the (110) chalcopyrite silver indium sulfide surface (6.3 Å thin film) was studied in DFT-r2SCAN, where its ionization potential (IP) equals 6.1 eV.
the (111) cesium hexachlorogermanate surface (space group #225) (22.8 Å thin film) was studied in DFT (LDA), where its ionization potential (IP) equals 6.7 eV.
Within HSE06@PBE, the (11-20) Ga3AlN4 surface (space group #156) (8.0 Å thin film) is found to have an ionization potential (IP) of 6.6 eV.
the (010) In2AlP3 surface (space group #44) (18.2 Å thin film) was studied in DFT-PBEsol, where its ionization potential (IP) equals 5.3 eV.
Within DFT-HSE06, the (11-20) surface of Al2NP (space group R3m) (5.2 Å film) is found to have an ionization potential (IP) of 5.8 eV.
The (010) surface of LaCu2InO4 (space group C2/m) (9.1 Å film) was studied in DFT-HSE06, where its ionization potential (IP) equals 4.8 eV.
Within r2SCAN+rVV10, a nanosheet of GST124 (space group #160) (2 monolayers) (remark: doubtful) is found to have an ionization potential (IP) of 4.2 eV.
The (100) surface of LiTaO3 (space group Cmcm) (13.2 Å film) was studied in DFT (LDA), where its ionization potential (IP) equals 8.0 eV.
the (100) Bi2NbVO8 surface (space group #119) (11.1 Å thin film) was studied in LDA+U, where its ionization potential (IP) equals 7.6 eV.
A nanosheet of W2S3Se (space group #11) (2 monolayers) was studied in PBE+D3(BJ), where its ionization potential (IP) equals 5.5 eV.
the (001) GeSi3 surface (space group #10) (H-capped slab of thickness 6.7 Å) was studied in revPBE, where its ionization potential (IP) equals 4.6 eV.
the (0001) ilmenite nickel titanate surface (9.2 Å thin film) was studied in DFT-PBE, where its ionization potential (IP) equals 5.3 eV.
Within HSE06@PBE, the (010) GaAl3N4 surface (space group #8) (7.8 Å thin film) is found to have an ionization potential (IP) of 6.6 eV.
Experimentally, GaN (P63mc) has an ionisation energy of 7.5 eV (p-type; sum of electron affinity and band gap). Within HSE06@PBE, the (10-10) wurtzite gallium nitride surface (space group #186) (5.5 Å thin film) is found to have an ionization potential (IP) of 6.6 eV.
the (11-20) B2NP surface (space group #156) (5.8 Å thin film) was studied in DFT-PBEsol, where its ionization potential (IP) equals 5.3 eV.
Within HSE06@PBE, the (100) lead bromide surface (space group #136) (14.1 Å thin film) (remark: doubtful: the step to a band edge, which was taken from another method's bands, may not hold here) is found to have an ionization potential (IP) of 7.1 eV.
the (100) Ga2AlSb3 surface (space group #119) (6.6 Å thin film) was studied in PBE+D4, where its ionization potential (IP) equals 4.8 eV.
Within HSE06@PBE, the (010) GeSi2N4 surface (space group #11) (7.4 Å thin film) is found to have an ionization potential (IP) of 6.7 eV.
the (110) zinc-blende silicon carbide surface (H-capped slab of thickness 6.2 Å) was studied in DFT (LDA), where its ionization potential (IP) equals 5.3 eV.
the (11-20) In2AsSb surface (space group #156) (8.9 Å thin film) was studied in DFT-r2SCAN, where its ionization potential (IP) equals 5.1 eV.
Within DFT-PBE, the (11-20) Si2GeSn surface (space group #160) (H-capped slab of thickness 6.1 Å) is found to have an ionization potential (IP) of 4.7 eV.
The (001) surface of monoclinic ZrO2 (space group P21/c) (7.8 Å film) was studied in DFT (LDA), where its ionization potential (IP) equals 7.5 eV.
Within DFT (LDA), the (11-20) surface of YAlO3 (space group R-3c) (10.5 Å film) is found to have an ionization potential (IP) of 6.8 eV.
A nanosheet of SnSSe (space group #156) (1 ML) was studied in r2SCAN+D3(BJ) (remark: doubtful), where its ionization potential (IP) equals 6.3 eV.